Relaxed structures from a DFT study of interstitial C near the interface of Al2O3 on 4H-SiC(0001)

They can include metastable forms and reference structures, such as a clean host or a free molecule. Learned potentials proposed many of the starting structures, and made any amorphous part.

A periodic cell (Al50C76H4O81Si75, charge -4), relaxed in r2SCAN:
286
Lattice="11.0974 0 0 -0.4268 11.0892 0 0.2194 0.2714 24.2736" pbc="T T T"
C 0.024 0.075 0.21
C 8.165 0.748 0.165
C 2.271 2.309 0.17
C 7.314 3.711 0.223
C 4.313 4.448 0.185
C 6.502 6.649 0.215
C 0.438 8.178 0.163
C 2.602 10.323 0.249
C 5.189 1.469 0.294
C 10.289 3.102 0.333
C 3.463 7.485 0.316
C 8.69 8.928 0.27
C 5.579 9.577 0.299
C 1.295 5.184 0.358
C 9.456 5.965 0.434
Si 0.469 1.818 0.739
Si 6.476 0.221 0.83
Si 3.461 0.963 0.804
Si 8.608 2.501 0.808
Si 5.605 3.234 0.815
Si 4.763 6.171 0.771
Si 1.707 6.978 0.813
Si 6.908 8.387 0.815
Si 0.869 9.899 0.792
Si 2.651 3.997 0.928
Si 7.736 5.423 0.887
Si 9.923 7.684 0.944
Si 9.035 10.68 0.869
Si 10.696 4.721 1.049
Si 3.892 9.178 0.984
C 3.464 1.02 2.744
C 0.509 1.781 2.722
C 5.599 3.237 2.748
C 4.746 6.201 2.727
C 0.89 9.896 2.749
C 6.458 0.272 2.758
C 8.585 2.491 2.755
C 2.62 3.988 2.809
C 7.729 5.445 2.795
C 1.752 6.941 2.757
C 9.881 7.686 2.83
C 6.914 8.407 2.75
C 9.014 10.647 2.778
C 10.72 4.733 2.898
C 3.893 9.166 2.85
Si 1.755 0.531 3.361
Si 9.884 1.286 3.367
Si 6.882 2.001 3.372
Si 3.899 2.74 3.383
Si 0.913 3.481 3.416
Si 8.998 4.21 3.423
Si 6.014 4.963 3.383
Si 3.044 5.725 3.384
Si 0.062 6.461 3.445
Si 8.167 7.176 3.406
Si 5.187 7.919 3.382
Si 2.169 8.671 3.396
Si 10.297 9.421 3.402
Si 7.312 10.14 3.385
Si 4.321 10.893 3.402
C 1.752 0.533 5.287
C 9.867 1.284 5.29
C 6.869 2.009 5.295
C 3.889 2.749 5.3
C 0.906 3.487 5.32
C 8.998 4.226 5.324
C 6.011 4.971 5.299
C 3.035 5.718 5.303
C 0.052 6.458 5.338
C 8.154 7.187 5.315
C 5.173 7.922 5.303
C 2.173 8.665 5.311
C 10.288 9.417 5.309
C 7.298 10.142 5.3
C 4.311 10.891 5.309
Si 6.442 0.284 5.921
Si 3.453 1.028 5.918
Si 0.476 1.762 5.917
Si 8.571 2.501 5.921
Si 5.594 3.246 5.919
Si 2.612 3.987 5.921
Si 10.715 4.723 5.927
Si 7.719 5.463 5.927
Si 4.739 6.203 5.932
Si 1.757 6.945 5.941
Si 9.862 7.693 5.929
Si 6.872 8.42 5.932
Si 3.886 9.159 5.922
Si 0.898 9.901 5.921
Si 9.006 10.647 5.912
C 6.427 0.281 7.817
C 3.447 1.032 7.814
C 0.467 1.763 7.813
C 8.557 2.503 7.82
C 5.59 3.255 7.819
C 2.604 3.99 7.824
C 10.707 4.725 7.819
C 7.721 5.471 7.818
C 4.732 6.206 7.838
C 1.752 6.939 7.838
C 9.856 7.697 7.814
C 6.859 8.424 7.832
C 3.877 9.162 7.833
C 0.896 9.896 7.82
C 8.996 10.648 7.807
Si 8.124 0.771 8.445
Si 5.157 1.529 8.441
Si 2.172 2.265 8.444
Si 10.27 2.993 8.428
Si 9.429 5.975 8.444
Si 10.709 11.123 8.439
Si 7.291 3.76 8.466
Si 4.309 4.478 8.47
Si 1.317 5.214 8.46
Si 6.444 6.695 8.472
Si 3.453 7.44 8.479
Si 0.465 8.169 8.459
Si 8.568 8.924 8.45
Si 5.579 9.65 8.489
Si 2.596 10.399 8.462
C 8.094 0.765 10.338
C 5.144 1.542 10.313
C 10.249 2.986 10.308
C 9.439 5.997 10.316
C 8.562 8.935 10.327
C 10.704 11.113 10.331
C 2.163 2.273 10.352
C 7.292 3.78 10.384
C 4.297 4.472 10.382
C 1.303 5.203 10.365
C 6.446 6.692 10.362
C 3.439 7.44 10.388
C 0.47 8.161 10.358
C 5.564 9.646 10.413
C 2.588 10.412 10.368
Si 0.441 1.763 10.902
Si 8.537 2.488 10.886
Si 8.975 10.651 10.941
Si 6.372 0.297 11.013
Si 3.45 1.058 10.957
Si 5.588 3.245 11.003
Si 2.579 3.99 10.977
Si 10.666 4.723 10.952
Si 7.77 5.524 11.026
Si 4.743 6.207 10.981
Si 1.731 6.912 10.99
Si 9.844 7.721 10.976
Si 6.871 8.413 11.025
Si 3.85 9.167 11.029
Si 0.887 9.882 10.972
H 0.426 1.747 12.384
O 8.441 2.375 12.532
O 10.555 4.669 12.535
H 4.725 6.189 12.471
O 6.145 0.408 12.639
O 3.512 1.148 12.62
O 5.607 3.147 12.648
O 2.589 3.991 12.65
O 9.762 7.904 12.617
O 6.962 8.273 12.611
O 0.867 9.708 12.622
O 9.063 10.753 12.574
O 8.017 5.678 12.654
O 1.799 6.865 12.658
O 3.69 9.271 12.676
Al 8.137 7.415 13.636
Al 9.543 1.143 13.742
Al 6.941 2.411 13.664
Al 9.248 4.389 13.715
Al 2.072 8.552 13.709
Al 10.212 9.428 13.74
Al 4.242 11.037 13.655
Al 3.495 2.708 13.806
Al 2.379 5.467 13.959
O 10.172 2.78 14.242
O 10.504 11.205 14.402
O 7.624 3.874 14.504
O 7.936 1.093 14.593
O 2.736 10.293 14.638
O 4.763 1.734 14.721
O 1.962 1.899 14.677
O 2.869 7.115 14.749
O 8.779 8.839 14.667
O 3.578 4.322 14.78
O 0.525 8.713 14.801
Al 1.133 11.185 14.841
O 9.591 5.713 14.88
O 1.022 4.709 15.041
Al 0.574 2.948 15.096
O 5.274 10.423 15.129
O 7.285 6.917 15.163
Al 7.205 5.217 15.643
Al 7.126 0.187 15.831
Al 10.946 5.756 15.921
Al 3.984 9.708 16.142
Al 8.183 8.398 16.3
O 5.811 4.386 16.425
Al 4.779 1.601 16.506
Al 4.106 4.462 16.454
Al 3.043 7.285 16.5
O 0.69 10.678 16.543
O 11.106 2.363 16.688
Al 0.466 8.708 16.678
O 1.021 6.876 16.786
O 4.692 8.085 16.827
O 2.437 8.945 16.846
O 6.526 1.631 16.861
O 7.431 10.072 16.881
O 9.812 8.457 17.127
O 3.633 11.188 17.083
O 3.787 2.88 17.241
O 8.005 4.87 17.175
O 3.203 5.726 17.328
Al 0.206 0.807 17.526
Al 7.301 3.248 17.605
O 10.435 5.195 17.568
O 7.459 7.428 17.725
Al 2.07 10.58 17.879
Al 10.556 3.447 18.068
O 8.892 2.681 18.221
O 1.347 4.003 18.195
Al 1.463 5.753 18.204
Al 8.804 6.13 18.224
O 1.797 1.112 18.253
Al 5.78 7.79 18.261
Al 2.482 2.697 18.396
O 9.606 11.163 18.439
O 0.687 9.082 18.597
Al 7.324 10.323 18.691
O 5.737 9.509 18.939
Al 10.024 8.833 19.115
O 6.416 3.43 19.206
O 9.897 7.051 19.341
O 5.557 6.348 19.447
O 2.707 10.216 19.436
O 7.62 0.821 19.526
Al 9.375 1.341 19.531
O 10.865 2.376 19.511
O 8.304 9.257 19.627
O 1.683 6.662 19.705
O 8.321 5.33 19.751
O 3.768 8.184 19.927
Al 1.983 8.558 19.858
Al 4.372 10.108 19.945
O 5.006 0.924 20.035
Al 6.639 5.031 19.953
O 2.74 2.78 20.109
Al 6.395 1.995 20.291
Al 1.02 2.597 20.756
Al 4.472 6.909 20.829
Al 9.512 6.209 20.924
O 10.326 9.2 20.944
O 0.709 4.347 21.026
Al 3.813 1.78 21.069
O 9.567 0.585 21.374
C 1.53 0.702 21.422
Al 1.512 5.855 21.403
Al 8.576 9.177 21.421
O 4.972 3.006 21.555
O 3.445 5.629 21.573
O 1.7 8.859 21.638
O 8.354 7.348 21.727
O 4.374 10.143 21.73
O 2.753 0.438 21.769
O 7.472 2.262 21.761
O 6.624 5.097 21.776
O -0.045 6.768 21.782
O 5.731 7.716 21.798
O 7.103 10.142 22.027
O 9.333 4.642 22.067
O 0.133 2.314 22.3
Al 8.147 0.708 22.436
Al 0.069 8.46 22.366
Al 10.997 0.549 22.487
Al 7.776 3.889 22.527
Al 6.946 6.717 22.534
Al 4.047 4.176 22.567
Al 2.865 9.793 22.647
Al 10.934 4.014 22.689
Al 5.596 9.317 22.655
O 2.853 2.842 23.005
O 9.382 9.284 23.134
O 1.275 5.156 23.213
O 3.747 8.239 23.208
H 5.423 1.751 23.47
H 9.757 6.23 23.621

A periodic cell (Al50C76H4O81Si75, charge -3, net moment 1 μB), relaxed in r2SCAN:
286
Lattice="11.0974 0 0 -0.4268 11.0892 0 0.2194 0.2714 24.2736" pbc="T T T"
C 0.046 0.138 0.105
C 8.175 0.758 0.144
C 2.31 2.303 0.171
C 7.322 3.719 0.243
C 4.327 4.46 0.179
C 6.522 6.655 0.205
C 0.452 8.207 0.191
C 2.623 10.333 0.229
C 5.21 1.476 0.29
C 10.317 3.077 0.254
C 1.308 5.182 0.318
C 3.48 7.475 0.337
C 8.709 8.927 0.267
C 5.605 9.581 0.287
C 9.469 5.971 0.437
Si 6.495 0.228 0.823
Si 3.494 0.967 0.814
Si 0.507 1.834 0.755
Si 8.618 2.5 0.795
Si 5.615 3.239 0.822
Si 4.786 6.175 0.784
Si 1.716 6.986 0.815
Si 6.929 8.388 0.821
Si 0.883 9.928 0.769
Si 9.057 10.696 0.817
Si 2.672 4.005 0.918
Si 7.748 5.431 0.893
Si 10.709 4.716 1.015
Si 9.938 7.69 0.96
Si 3.922 9.176 0.978
C 6.476 0.277 2.748
C 3.481 1.021 2.742
C 0.526 1.787 2.712
C 8.605 2.497 2.738
C 5.609 3.241 2.748
C 4.763 6.204 2.73
C 6.928 8.41 2.748
C 0.899 9.917 2.727
C 9.039 10.655 2.741
C 2.631 3.992 2.796
C 7.741 5.45 2.797
C 1.76 6.94 2.75
C 9.893 7.69 2.837
C 3.906 9.172 2.84
C 10.733 4.727 2.867
Si 1.772 0.537 3.361
Si 9.896 1.287 3.358
Si 6.898 2.006 3.365
Si 3.912 2.744 3.383
Si 0.926 3.487 3.412
Si 9.011 4.214 3.416
Si 6.028 4.966 3.388
Si 3.058 5.729 3.382
Si 0.071 6.458 3.439
Si 8.178 7.18 3.412
Si 5.201 7.923 3.383
Si 2.177 8.678 3.381
Si 10.31 9.428 3.393
Si 7.333 10.146 3.371
Si 4.339 10.896 3.401
C 1.762 0.535 5.282
C 9.878 1.284 5.281
C 6.882 2.012 5.285
C 3.898 2.751 5.295
C 0.915 3.488 5.311
C 9.01 4.227 5.317
C 6.022 4.972 5.299
C 3.045 5.72 5.297
C 0.061 6.454 5.331
C 8.163 7.188 5.316
C 5.183 7.926 5.299
C 2.18 8.668 5.298
C 10.299 9.419 5.3
C 7.314 10.145 5.287
C 4.323 10.893 5.303
Si 6.456 0.286 5.913
Si 3.464 1.028 5.915
Si 0.484 1.762 5.915
Si 8.582 2.503 5.918
Si 5.605 3.247 5.916
Si 2.62 3.989 5.919
Si 10.724 4.722 5.929
Si 7.729 5.462 5.929
Si 4.749 6.206 5.93
Si 1.765 6.946 5.936
Si 9.871 7.692 5.927
Si 6.882 8.424 5.93
Si 3.895 9.162 5.918
Si 0.906 9.902 5.919
Si 9.018 10.647 5.91
C 6.437 0.281 7.808
C 3.453 1.028 7.809
C 0.472 1.76 7.811
C 8.563 2.503 7.82
C 5.596 3.253 7.815
C 2.608 3.99 7.818
C 10.713 4.722 7.821
C 7.726 5.468 7.821
C 4.739 6.208 7.833
C 1.758 6.939 7.834
C 9.862 7.693 7.813
C 6.866 8.425 7.829
C 3.884 9.163 7.829
C 0.901 9.891 7.817
C 9.004 10.645 7.805
Si 8.133 0.769 8.44
Si 5.163 1.525 8.432
Si 2.179 2.263 8.439
Si 10.277 2.989 8.432
Si 9.433 5.971 8.449
Si 10.716 11.118 8.442
Si 7.294 3.757 8.471
Si 4.314 4.479 8.459
Si 1.321 5.214 8.461
Si 6.45 6.695 8.471
Si 3.459 7.442 8.477
Si 0.47 8.164 8.461
Si 8.575 8.92 8.451
Si 5.586 9.654 8.483
Si 2.599 10.395 8.46
C 8.103 0.758 10.332
C 5.146 1.536 10.305
C 2.17 2.269 10.343
C 10.253 2.977 10.316
C 9.437 5.987 10.323
C 8.564 8.925 10.332
C 10.711 11.102 10.337
C 7.286 3.772 10.402
C 4.296 4.475 10.364
C 1.303 5.202 10.369
C 6.448 6.692 10.361
C 3.445 7.444 10.388
C 0.47 8.148 10.364
C 5.57 9.656 10.409
C 2.585 10.403 10.368
Si 3.45 1.047 10.948
Si 0.453 1.754 10.906
Si 8.538 2.475 10.893
Si 8.981 10.641 10.941
Si 6.385 0.306 11.007
Si 5.568 3.243 10.987
Si 2.581 3.99 10.965
Si 10.667 4.715 10.957
Si 7.766 5.522 11.042
Si 4.744 6.206 10.974
Si 1.741 6.91 10.998
Si 9.842 7.707 10.984
Si 6.866 8.414 11.021
Si 3.86 9.174 11.026
Si 0.887 9.863 10.986
H 0.468 1.731 12.384
O 8.423 2.344 12.539
O 10.538 4.654 12.543
H 4.725 6.177 12.465
O 3.526 1.127 12.609
O 5.503 3.124 12.649
O 2.626 3.993 12.633
O 9.74 7.876 12.633
O 6.922 8.285 12.615
O 0.858 9.652 12.637
O 9.056 10.722 12.575
O 6.174 0.461 12.651
O 7.997 5.683 12.672
O 1.836 6.862 12.666
O 3.737 9.308 12.672
Al 8.09 7.423 13.617
Al 4.224 10.967 13.626
Al 6.864 2.259 13.653
Al 3.707 2.779 13.674
Al 9.254 4.2 13.678
Al 9.53 1.058 13.77
Al 2.029 8.517 13.76
Al 10.214 9.388 13.759
Al 2.477 5.478 13.97
O 10.229 2.677 14.185
O 10.514 11.145 14.41
O 7.631 3.741 14.457
O 7.924 1.012 14.632
O 2.68 10.248 14.636
O 4.827 1.726 14.679
O 1.994 1.894 14.728
O 3.747 4.344 14.702
O 8.754 8.831 14.678
O 2.832 7.126 14.803
O 0.474 8.623 14.839
Al 1.138 11.224 14.871
O 1.107 4.711 15.009
O 9.575 5.365 15.044
Al 0.617 2.96 15.052
O 5.204 10.387 15.136
O 7.426 6.825 15.209
Al 7.525 5.092 15.631
Al -0.056 5.7 15.929
Al 6.632 11.219 15.865
Al 3.895 9.678 16.156
Al 8.195 8.383 16.319
Al 4.643 1.543 16.449
O 6.026 4.257 16.447
Al 4.302 4.472 16.376
Al 3.022 7.213 16.592
O 0.659 10.737 16.575
O 11.019 2.53 16.671
Al 0.487 8.698 16.701
O 6.341 1.486 16.887
O 0.997 6.832 16.927
O 4.677 8.155 16.86
O 2.382 8.91 16.878
O 7.411 10.035 16.927
O 3.499 11.171 17.077
O 3.802 2.92 17.196
O 3.55 5.723 17.231
O 9.813 8.458 17.177
O 8.219 4.622 17.257
Al 0.18 0.949 17.496
Al 7.048 3.113 17.528
O 10.441 5.19 17.592
Al 9.844 3.473 17.738
O 7.46 7.351 17.738
O 8.58 2.274 17.906
Al 1.972 10.662 17.948
O 1.749 1.288 18.23
Al 8.795 6.153 18.246
Al 5.744 7.789 18.258
Al 2.512 2.882 18.389
O 9.717 11.227 18.538
O 1.423 4.234 18.588
Al 0.719 5.933 18.611
O 0.691 9.165 18.619
Al 7.261 10.313 18.738
O 5.703 9.516 18.985
Al 10.05 8.904 19.112
O 6.416 3.435 19.224
O 10.122 6.958 19.296
O 10.441 2.759 19.354
Al 9.279 1.371 19.492
O 5.562 6.383 19.481
O 2.639 10.33 19.537
O 8.311 9.222 19.591
O 7.56 0.778 19.655
O 8.342 5.362 19.757
O 1.646 6.844 19.817
Al 1.972 8.627 19.897
Al 6.641 5.048 19.962
O 3.757 8.275 19.963
Al 4.342 10.169 19.985
O 4.898 0.983 20.127
O 2.536 2.76 20.168
Al 0.796 3.301 20.224
Al 6.289 2.038 20.359
Al 4.466 6.972 20.834
O 0.352 4.863 20.866
O 10.313 9.226 20.925
Al 9.619 6.13 20.977
Al 3.669 1.89 21.176
O 9.613 0.82 21.4
Al 8.583 9.107 21.405
O 4.906 3.121 21.476
Al 1.48 6.13 21.51
O 0.854 11.327 21.498
O 3.411 5.717 21.596
O 8.364 7.301 21.648
C 2.48 0.305 21.658
O 1.699 8.777 21.702
O 7.379 2.276 21.816
O 6.609 5.108 21.781
O 5.763 7.756 21.796
O 4.402 10.151 21.771
O 0.388 2.606 21.879
O 10.973 6.897 21.968
O 7.179 10.157 22.005
O 9.274 4.633 22.125
Al 8.158 0.741 22.412
Al 11.037 1.01 22.433
Al 0.006 8.578 22.438
Al 6.965 6.724 22.516
Al 7.718 3.893 22.561
Al 4.039 4.256 22.556
Al 5.677 9.355 22.64
Al 10.915 4.084 22.651
Al 2.922 9.676 22.677
O 2.941 2.781 23.003
O 1.305 5.148 23.148
O 9.375 9.207 23.127
O 3.765 8.169 23.218
H 5.434 1.757 23.466
H 9.756 6.278 23.625

A periodic cell (Al50C76H4O81Si75, charge -2), relaxed in r2SCAN:
286
Lattice="11.0974 0 0 -0.4268 11.0892 0 0.2194 0.2714 24.2736" pbc="T T T"
C 0.079 0.09 0.024
C 8.184 0.743 0.14
C 2.331 2.266 0.137
C 10.32 3.05 0.235
C 7.325 3.706 0.239
C 4.332 4.439 0.173
C 6.52 6.639 0.204
C 0.451 8.174 0.205
C 2.627 10.298 0.241
C 5.221 1.453 0.283
C 1.31 5.146 0.326
C 3.455 7.423 0.342
C 8.704 8.903 0.264
C 5.606 9.559 0.288
C 9.471 5.948 0.435
Si 0.515 1.798 0.704
Si 6.506 0.212 0.827
Si 3.507 0.936 0.809
Si 8.622 2.483 0.79
Si 5.622 3.218 0.821
Si 4.785 6.151 0.786
Si 6.929 8.362 0.828
Si 0.886 9.893 0.78
Si 9.073 10.675 0.785
Si 2.678 3.972 0.907
Si 7.748 5.414 0.895
Si 1.704 6.945 0.85
Si 10.708 4.686 1.014
Si 9.935 7.663 0.972
Si 3.926 9.135 0.985
C 6.481 0.253 2.744
C 3.487 0.995 2.732
C 0.531 1.757 2.679
C 8.608 2.476 2.73
C 5.613 3.219 2.743
C 4.763 6.181 2.728
C 6.929 8.389 2.748
C 0.901 9.892 2.727
C 9.051 10.634 2.718
C 2.636 3.962 2.785
C 7.741 5.431 2.796
C 1.751 6.91 2.769
C 9.89 7.666 2.841
C 3.908 9.137 2.837
C 10.732 4.7 2.864
Si 9.903 1.265 3.344
Si 1.775 0.514 3.355
Si 6.902 1.984 3.364
Si 3.917 2.718 3.381
Si 0.928 3.458 3.4
Si 9.011 4.191 3.417
Si 6.03 4.943 3.39
Si 3.058 5.7 3.385
Si 8.178 7.158 3.419
Si 5.205 7.896 3.39
Si 2.176 8.65 3.388
Si 10.312 9.406 3.394
Si 7.342 10.125 3.366
Si 4.343 10.869 3.398
Si 0.065 6.431 3.45
C 1.766 0.515 5.276
C 9.883 1.263 5.271
C 6.885 1.99 5.283
C 3.902 2.728 5.292
C 0.918 3.464 5.303
C 9.011 4.206 5.317
C 6.024 4.951 5.3
C 3.048 5.696 5.299
C 0.06 6.431 5.337
C 8.164 7.168 5.321
C 5.186 7.904 5.303
C 2.183 8.647 5.301
C 10.301 9.399 5.299
C 7.32 10.124 5.283
C 4.327 10.869 5.299
Si 6.46 0.264 5.913
Si 3.467 1.007 5.914
Si 0.488 1.741 5.912
Si 8.586 2.481 5.917
Si 5.608 3.225 5.917
Si 2.623 3.966 5.918
Si 10.726 4.699 5.93
Si 7.731 5.442 5.933
Si 4.752 6.184 5.935
Si 1.767 6.924 5.939
Si 9.873 7.673 5.932
Si 6.885 8.404 5.935
Si 3.898 9.141 5.923
Si 0.909 9.883 5.92
Si 9.022 10.628 5.909
C 6.44 0.261 7.81
C 3.458 1.009 7.81
C 0.476 1.742 7.808
C 8.568 2.483 7.82
C 5.6 3.234 7.817
C 2.612 3.971 7.818
C 10.718 4.703 7.822
C 7.73 5.45 7.826
C 4.743 6.189 7.839
C 1.763 6.923 7.838
C 9.866 7.676 7.819
C 6.869 8.408 7.836
C 3.888 9.145 7.834
C 0.905 9.874 7.819
C 9.008 10.627 7.806
Si 8.136 0.75 8.441
Si 5.168 1.507 8.436
Si 2.183 2.245 8.438
Si 10.281 2.972 8.431
Si 10.72 11.102 8.441
Si 7.298 3.739 8.473
Si 4.318 4.46 8.462
Si 1.327 5.197 8.46
Si 9.438 5.955 8.451
Si 6.455 6.678 8.478
Si 3.464 7.425 8.482
Si 0.474 8.148 8.466
Si 8.578 8.903 8.457
Si 5.589 9.636 8.492
Si 2.603 10.378 8.463
C 8.106 0.741 10.336
C 5.151 1.52 10.312
C 2.173 2.255 10.345
C 10.259 2.965 10.317
C 9.444 5.974 10.328
C 8.568 8.911 10.34
C 10.714 11.089 10.337
C 7.292 3.756 10.407
C 4.302 4.458 10.371
C 1.312 5.19 10.369
C 6.455 6.677 10.374
C 3.451 7.43 10.395
C 0.475 8.137 10.376
C 5.572 9.639 10.427
C 2.59 10.389 10.373
Si 3.453 1.034 10.95
Si 0.457 1.74 10.904
Si 8.545 2.46 10.886
Si 8.986 10.627 10.943
Si 6.387 0.291 11.018
Si 5.574 3.226 10.995
Si 2.586 3.975 10.967
Si 10.678 4.705 10.954
Si 7.776 5.507 11.047
Si 4.749 6.19 10.98
Si 1.748 6.896 11.001
Si 9.846 7.695 10.994
Si 6.872 8.399 11.035
Si 3.859 9.16 11.04
Si 0.891 9.856 10.987
H 0.467 1.716 12.383
O 8.435 2.324 12.534
O 10.565 4.658 12.542
H 4.724 6.161 12.473
O 3.523 1.118 12.614
O 2.627 3.983 12.637
O 9.745 7.877 12.649
O 6.937 8.272 12.632
O 0.865 9.665 12.646
O 9.068 10.711 12.583
O 6.176 0.449 12.665
O 5.518 3.106 12.662
O 8.022 5.663 12.681
O 1.853 6.858 12.674
O 3.71 9.298 12.694
Al 6.902 2.275 13.636
Al 8.107 7.425 13.641
Al 4.223 10.992 13.646
Al 3.685 2.767 13.688
Al 9.259 4.24 13.663
Al 2.055 8.526 13.744
Al 10.216 9.407 13.747
Al 9.537 1.076 13.756
Al 2.494 5.49 13.959
O 10.225 2.699 14.176
O 10.513 11.164 14.415
O 7.651 3.748 14.462
O 7.934 1.023 14.638
O 4.772 1.696 14.71
O 1.994 1.909 14.71
O 3.758 4.352 14.697
O 8.781 8.839 14.714
O 2.695 10.272 14.678
O 2.833 7.147 14.822
O 0.489 8.648 14.839
Al 1.139 11.239 14.844
Al 0.621 2.983 15.016
O 1.126 4.729 15.002
O 9.584 5.399 15.033
O 7.436 6.837 15.235
O 5.203 10.402 15.169
Al 7.545 5.101 15.633
Al -0.038 5.708 15.917
Al 6.633 11.243 15.866
Al 3.898 9.686 16.175
Al 4.323 4.485 16.361
Al 8.228 8.432 16.359
Al 4.639 1.528 16.479
O 6.046 4.28 16.454
O 11.031 2.544 16.642
Al 3.013 7.217 16.609
O 0.669 10.772 16.573
Al 0.492 8.717 16.671
O 6.343 1.498 16.903
O 0.975 6.876 16.945
O 4.672 8.168 16.89
O 2.379 8.936 16.925
O 7.378 10.062 16.966
O 3.826 2.934 17.193
O 3.554 5.723 17.229
O 9.846 8.63 17.247
O 3.539 11.144 17.201
O 8.238 4.614 17.268
Al 0.216 1.01 17.486
Al 7.055 3.125 17.539
O 10.471 5.16 17.54
Al 9.853 3.474 17.703
O 7.497 7.376 17.762
O 8.602 2.26 17.898
Al 1.943 10.677 17.929
O 1.79 1.331 18.21
Al 5.779 7.808 18.243
Al 8.798 6.13 18.279
Al 2.548 2.946 18.387
O 1.435 4.271 18.616
Al 0.657 5.955 18.647
O 9.814 11.218 18.579
O 0.762 9.304 18.692
Al 7.15 10.371 18.759
Al 10.025 9.35 19.055
O 5.638 9.52 19.055
O 6.39 3.478 19.219
O 10.486 2.738 19.314
O 10.17 6.82 19.295
Al 9.288 1.387 19.5
O 5.49 6.491 19.517
O 7.555 0.832 19.647
O 8.278 9.336 19.578
O 8.256 5.396 19.777
O 2.518 10.66 19.791
O 1.642 6.846 19.876
Al 6.557 5.102 19.975
Al 1.793 8.601 20.023
O 3.594 8.471 20.055
Al 4.343 10.233 20.102
O 4.953 0.981 20.217
O 2.598 2.805 20.161
Al 0.829 3.305 20.209
Al 6.287 2.107 20.393
C 2.414 0.374 20.794
O 1.189 0.272 20.923
O 0.36 4.828 20.899
Al 4.378 7.096 20.867
O 10.284 9.244 20.899
Al 9.61 6.153 20.97
Al 3.658 1.917 21.278
O 9.647 0.837 21.36
Al 8.56 9.122 21.376
O 4.945 3.142 21.467
O 3.416 5.721 21.57
Al 1.481 6.057 21.55
O 8.323 7.33 21.615
O 1.59 9.046 21.749
O 7.426 2.328 21.806
O 6.561 5.157 21.799
O 5.705 7.86 21.834
O 0.454 2.575 21.859
O 4.306 10.198 21.895
O 11.004 6.924 21.954
O 7.186 10.239 21.97
O 9.279 4.657 22.111
Al 11.182 0.919 22.269
Al 8.218 0.807 22.412
Al 4.092 4.286 22.543
Al 6.921 6.78 22.512
Al -0.047 8.594 22.482
Al 7.715 3.946 22.56
Al 10.911 4.037 22.638
Al 5.725 9.483 22.64
Al 2.894 9.57 22.812
O 3.003 2.729 22.959
O 9.346 9.178 23.113
O 1.307 5.11 23.157
O 3.531 7.968 23.182
H 5.454 1.734 23.459
H 9.755 6.253 23.624
